Simulation summary

Crystal  Case  Method  Remark  Unrelaxed 0 → -1 transition level above the valence band of orthorhombic HfO2 [eV]  Relaxation energy after the vertical transition from charge 0 to -1 [eV]  Unrelaxed -1 → 0 transition level above the valence band of orthorhombic HfO2 [eV]  Relaxation energy after the vertical transition from charge -1 to 0 [eV]  Mass-weighted distortion ΔQ (0/-1) [amu^½ Å]
O vacancy near the o-HfO2(100)/a-SiO2 interface  distance into orthorhombic HfO2 from interface 2: 5.7 Å, site with 3 Hf bonds  HSE06 hybrid DFT  one site in one model; a metastable level; this method missed its lab check  6.16  0.81  4.42  0.93  3.3